r2SCAN+rVV10 predicts that the band of the antisymmetric deformation of CH3 bonded to C (4 modes per cell) at the reacting site after the step O-H* + AlEt3 → O-AlEt2* + C2H6 on hydroxylated monoclinic HfO2(-111), with 2.3 terminal OH and 2.3 bridging OH per nm² (1.3 nm² cell) (remark: such values missed their lab check in r2SCAN+rVV10; the product may have lower forms) has a ν̃_harm of the band's lowest-wavenumber component of 1464 1/cm and a highest harmonic normal-mode frequency within the band of 1499 1/cm.
RPBE//rev-vdW-DF2 gives the reaction CH3CCH* → CH2CCH* + H* on Ir(100) an activation barrier relative to the adsorbed reactant of 0.78 eV and a transition-state energy relative to the gas-phase reactant of -1.95 eV.
RPBE on r2SCAN geometries predicts that the recoil ejection of WF from the surface of surface obtained by adding 7.1 F atoms per nm² to bare W(110) (outward normal recoil on the WF moiety as a whole, bridging ligands shared with neighbours included, surface coordination 10 W-W/1 W-F/1 F-W, W 1.55 Å down from the highest atom, 0.85 nm² surface cell, 0 K) (remark: the same calculation in r2SCAN missed its lab check on differences between elements' cohesive energies) has a rigid separation energy of neutral WF from the surface (no atoms relaxed) of 8.58 eV.
optB88-vdW//rev-vdW-DF2 gives the reaction Ru(acac)3* → Ru(CH3C(O)CC(CH3)O)(acac)2* + H* on Al-terminated RuAl(100) precovered with 22.3 Ru per nm² (1.61 nm² cell, acac: acetylacetonate) (remark: the same calculation in rev-vdW-DF2 missed its lab check on clean surfaces' barriers; the search may have missed a lower arrangement of the layer; it binds differently on the clean surface) a transition-state energy relative to that on the clean surface, both referenced to the gas phase of -4.22 eV.
RPBE//rev-vdW-DF2 predicts that the reaction HCOOH* → HCO* + OH* on Mo(110) precovered with 5.3 I per nm² (1.12 nm² cell) (remark: the layer rearranges into a higher form than its reference, and a lower one may exist; any barrier to entering the layer is left out) has a transition-state energy relative to the gas-phase reactant of 0.76 eV.
DFT-r2SCAN gives an O atom (bonded to 4 In; 2.75 Å from the defect) at an O vacancy holding one H (charge -1; as H on metal; the missing O was bonded to 4 In; nearest metals In at 1.7 Å, In at 2.4 Å, In at 2.5 Å, In at 2.5 Å and Zn at 2.8 Å) in amorphous In-Zn oxide (In:Zn = 2:1) (remark: such values missed their lab check; a learned potential made the glass; it may ionize in a larger cell; metals trap two of the electrons, and in HSE06 such forms are almost never as stable as charge +1; includes a lasting rearrangement of the glass) an oxygen-17 quadrupolar coupling C_Q of 2.62 MHz and a quadrupolar asymmetry parameter ηQ of 0.56.
DFT-r2SCAN gives B at the Σ27(115)[1-10] STGB in fcc Cu (most stable site, solute coverage of 1 atom per 1.00 nm²) a distance between the boron solute and its closest copper neighbor of 2.00 Å, a q_Bader of the B solute of -0.33 e and a volume of the Voronoi polyhedron around the B solute of 7.3 Å³.
DD-r2SCAN predicts that antisite N on the B sublattice in c-BN (total spin moment of 1 μB in the +1 charge state and 0 μB in the 0 charge state) (remark: such values missed their lab check) has a vertical transition energy for radiative electron capture, initial charge state +1 of 2.43 eV, an optical ionization energy (vertical) for electron detrapping from charge 0 of 4.46 eV, a vertical emission energy for radiative hole capture at charge state 0 of 2.22 eV and a vertical photoionization energy for hole emission from charge state +1 of 4.25 eV.
HSE06-D3(BJ)//r2SCAN+rVV10 predicts that the reaction Ga* + Cl* + C2H6(g) → Ga(C2H5)* + HCl(g) at a top Ga atom (originally bonded to 3 N and 2 Cl) on GaN (0001) slab carrying 0.75 Cl per top Ga (surface unit cell of 1.05 nm²) (remark: not checked against measurements; the polar slab has an unscreened field) has a reaction energy of the ligand uptake step of 1.45 eV.
DD-RSH-CAM predicts that a Fe substitutional on Li in ferroelectric LiTaO3 (remark: less sure for a partly filled d or f shell; a charge may not be stable; this method missed its lab check) has a (4+/3+) transition level above the valence band of 1.12 eV, a (4+/3+) transition level below the conduction band of 5.42 eV, a (3+/2+) triple donor level above the valence band of 1.18 eV, a (3+/2+) triple donor level below the conduction band of 5.37 eV, a (+/0) donor level above the valence band of 6.08 eV and a donor ionization energy (+/0) of 0.46 eV.
DFT-r2SCAN gives a Ge substitutional on La adjacent to a N substitutional on O in A-type La2O3 (charge 0, on the O site with 4 La at 2.37 to 2.45 Å, atom: N with 1 Ge at 1.80 Å and 3 La at 2.49 to 2.67 Å, part of the defect) a net Bader charge on N in the ground state of -1.66 e.
r2SCAN molecular dynamics gives a recoiling Al atom in AlF3 (α-AlF3 structure, bonded to 6 F, 176-atom cell at 0 K, kicked along [-0.73 1 -0.27 0.68], 43° from pointing at a bonded neighbour, on a line that passes 0.8 Å from the F atom 3.6 Å ahead, one trajectory after a recoil of 29.7 eV) a PKA kinetic energy at t = 36.16 fs of 3.97 eV, a PKA kinetic energy at t = 53.35 fs of 1.84 eV, a PKA kinetic energy at t = 80.09 fs of 0.58 eV, a PKA kinetic energy at t = 123.17 fs of 0.55 eV, a PKA kinetic energy at t = 181.71 fs of 0.15 eV and a PKA kinetic energy at t = 272.7 fs of 0.21 eV.
DFT-r2SCAN predicts that an In atom (bonded to 6 O; 3.02 Å from the defect) at an O vacancy (charge 0; the missing O was bonded to 1 In and 2 Ga; nearest metals Ga at 1.5 Å, In at 2.1 Å, Ga at 2.1 Å, In at 3.0 Å and In at 3.5 Å) in amorphous In-Ga oxide (In:Ga = 2:1) (remark: not checked against measurements; a learned potential made the glass; with the core hole its sign may differ) has an initial-state indium 1s core-electron binding energy minus its mean value in the film without defects of 0.07 eV and an initial-state In 1s core-level binding energy shift relative to the same atom in the defect-free structure of 0.10 eV.
DFT-HSE06 gives a C substitutional on Si adjacent to a Hf substitutional on Si in beta-Si3N4 (charge +1, spin 1/2, about C1 symmetry, nucleus: N with 2 Si at 1.73 Å, with the most spin) an a_iso(¹⁴N) of 24.3 MHz, a dipolar hyperfine coupling T of ¹⁴N (A∥ = A_iso + 2T) of 36.4 MHz, a ¹⁴N nuclear quadrupole coupling constant of 4.95 MHz, an electric field gradient asymmetry parameter of 0.62, a net unpaired spin inside the atomic Voronoi polyhedron of 0.760 electrons and a net s-electron spin within the atom's projector augmented-wave sphere of 0.018 electrons.
DFT-r2SCAN predicts that interstitial Li in IrSi (Pnma) (remark: not checked against measurements) has a solution energy of Li relative to bulk Li of 0.47 eV.
r2SCAN ΔSCF gives a F substitutional on O adjacent to a La substitutional on Zr in HfZrO4 (Pc) (polar orthorhombic phase, Hf and Zr in alternate (001) planes, charge 0, on the O site with 2 Zr at 2.04 to 2.16 Å and 1 Hf at 2.13 Å, atom: Hf with 6 O at 2.04 to 2.29 Å and 1 F at 2.11 Å, 2.1 Å from the defect) (remark: such values missed their lab check, which had only other elements; the frozen core may make Hf's shifts 10 to 20% too large) a change in hafnium 4f binding energy from its perfect-crystal value of 0.15 eV, an initial-state component of the hafnium 4f XPS chemical shift, referenced to the defect-free host of 0.12 eV and a final-state relaxation contribution to the Hf 4f BE shift from the perfect-lattice value of 0.03 eV.